DFT results

We ran LDA on 3R-molybdenum disulfide (space group R3m, No. 160) (+1.5% biaxial strain in the (0001) plane) and found that its lowest zone-centre optic mode frequency (negative when imaginary) is 290.6 cm⁻¹.

We ran SevenNet-l3i5+D3(BJ) (machine-learned potential) on Ga4Se3S (space group P3m1) (-1.2% biaxial strain in the (0001) plane) and found that its lowest zone-centre optic mode frequency (negative when imaginary) is 16.86 cm⁻¹.

When B2 nickel monoaluminide (space group Pm-3m, No. 221) (+0.8% biaxial strain in the (110) plane) is calculated with PET-MAD-S 1.6 (machine-learned potential), the lowest zone-centre optic mode frequency (negative when imaginary) is 288.2 cm⁻¹.

We ran r2SCAN on B3AlIn2N6 (space group P31m) and found that its lowest zone-centre optic mode frequency (negative when imaginary) is -204.0 cm⁻¹, its average high-frequency dielectric constant is 5.894 and its orientationally averaged refractive index in the long-wavelength limit is 2.428.

When rhombohedral TaSi4C5 (space group R3m, No. 160) is calculated with PET-OMAD-S (machine-learned potential), the lowest zone-centre optic mode frequency (negative when imaginary) is 68.80 cm⁻¹.

We ran PBE on tetragonal NiS (nickel(II) sulfide) (space group P4_2/mmc, No. 131) and found that its lowest zone-centre optic mode frequency (negative when imaginary) is 171.5 cm⁻¹.

We ran PET-OMat-S (machine-learned potential) on Ga2AlSbAs2 (space group Imm2) and found that its lowest zone-centre optic mode frequency (negative when imaginary) is 61.06 cm⁻¹.

When orthorhombic Cs2TaNbO6 (space group Pmm2, No. 25) is calculated with PBE, the lowest zone-centre optic mode frequency (negative when imaginary) is 55.64 cm⁻¹, the average high-frequency dielectric constant is 3.994 and the orientationally averaged refractive index in the long-wavelength limit is 1.998.

When tetragonal Li2NbSe2 (space group P-4m2, No. 115) (on the lattice of Li2CrSe2) is calculated with PBEsol, the lowest zone-centre optic mode frequency (negative when imaginary) is 78.17 cm⁻¹.

When rhombohedral PbSnPAs (space group R3m, No. 160) is calculated with revPBE+D3(BJ), the lowest zone-centre optic mode frequency (negative when imaginary) is 30.95 cm⁻¹.

When cubic PtPdSi (space group F-43m, No. 216) (on the lattice of PtNiSi) is calculated with SevenNet-0 (machine-learned potential), the lowest zone-centre optic mode frequency (negative when imaginary) is 199.8 cm⁻¹.

We ran rev-vdW-DF2 on cubic Ti2MoAl (space group Fm-3m, No. 225) and found that its lowest zone-centre optic mode frequency (negative when imaginary) is 164.2 cm⁻¹.

We ran PET-OMat-S+D3(BJ) (machine-learned potential) on CaMgSi (space group Pnma) (+1.6% uniaxial strain along [001]) and found that its lowest zone-centre optic mode frequency (negative when imaginary) is 119.3 cm⁻¹.

When hexagonal ordered Ta0.5Nb0.5C (space group P-6m2, No. 187) is calculated with PBE, the lowest zone-centre optic mode frequency (negative when imaginary) is 106.5 cm⁻¹.

We ran LDA on a 2D sheet of FeSe (iron selenide) (+0.5% biaxial strain in its plane) (remark: doubtful) and found that its lowest zone-centre optic mode frequency (negative when imaginary) is 150.1 cm⁻¹.

When hexagonal HgTe (mercury telluride) (space group P6_422, No. 181) is calculated with LDA, the lowest zone-centre optic mode frequency (negative when imaginary) is -35.95 cm⁻¹.

When S (space group P3221) (+0.75% biaxial strain in the (0001) plane) is calculated with rev-vdW-DF2, the lowest zone-centre optic mode frequency (negative when imaginary) is 18.39 cm⁻¹.

We ran WC on trigonal Al3PAs2 (space group P3m1, No. 156) and found that its lowest zone-centre optic mode frequency (negative when imaginary) is 65.11 cm⁻¹.

We ran PBEsol on hexagonal HfMoN2 (space group P-6m2, No. 187) (-1% biaxial strain in the (0001) plane) and found that its lowest zone-centre optic mode frequency (negative when imaginary) is 108.7 cm⁻¹.

When monoclinic Sc3MnBC3 (space group Cm, No. 8) is calculated with SevenNet-0 (machine-learned potential), the lowest zone-centre optic mode frequency (negative when imaginary) is 139.4 cm⁻¹.

When triclinic Mg4Hf2SiGeN8 (space group P1, No. 1) is calculated with SevenNet-l3i5 (machine-learned potential), the lowest zone-centre optic mode frequency (negative when imaginary) is 100.6 cm⁻¹.

When SiGe (space group P-3m1) (-1.2% biaxial strain in the (0001) plane) is calculated with PET-OMat-S (machine-learned potential), the lowest zone-centre optic mode frequency (negative when imaginary) is 56.24 cm⁻¹.

We ran PET-OMat-S (machine-learned potential) on CoSb6Se2 (space group P-62m) and found that its lowest zone-centre optic mode frequency (negative when imaginary) is -89.52 cm⁻¹.

We ran LDA on monoclinic SnHgSeTe (space group Pm, No. 6) and found that its lowest zone-centre optic mode frequency (negative when imaginary) is 33.08 cm⁻¹.

When trigonal PbSi5C6 (space group P3m1, No. 156) is calculated with PET-MAD-S 1.6 (machine-learned potential), the lowest zone-centre optic mode frequency (negative when imaginary) is 71.65 cm⁻¹.

When monoclinic Hf5ZrN6 (space group P2/m, No. 10) is calculated with PET-MAD-S 1.6 (machine-learned potential), the lowest zone-centre optic mode frequency (negative when imaginary) is 102.0 cm⁻¹.

We ran r2SCAN on orthorhombic ordered AlAs0.75Sb0.25 (space group Pmm2, No. 25) and found that its lowest zone-centre optic mode frequency (negative when imaginary) is 72.58 cm⁻¹.

We ran PET-OMAD-S (machine-learned potential) on trigonal CaBe2Sb2 (space group P-3m1, No. 164) and found that its lowest zone-centre optic mode frequency (negative when imaginary) is 40.34 cm⁻¹.

When orthorhombic Mn2FeCo (space group Pmmm, No. 47) is calculated with LDA, the lowest zone-centre optic mode frequency (negative when imaginary) is 137.7 cm⁻¹.

We ran PBEsol on monoclinic CdZn3S3Se (space group Pm, No. 6) (+1.5% biaxial strain in the (001) plane, other dimensions held) and found that its lowest zone-centre optic mode frequency (negative when imaginary) is 51.51 cm⁻¹, its average high-frequency dielectric constant is 6.438 and its orientationally averaged refractive index in the long-wavelength limit is 2.537.

We ran PBE on PbTiO3 (space group R32) (on the lattice of PbSnO3) and found that its lowest zone-centre optic mode frequency (negative when imaginary) is -174.0 cm⁻¹.

We ran EAM (force field) on orthorhombic Fe3PdPt3Ni5 (space group Pmmm, No. 47) (remark: doubtful: it relaxed to a cell whose proportions differ from the given one's by over 8%) and found that its lowest zone-centre optic mode frequency (negative when imaginary) is 80.77 cm⁻¹.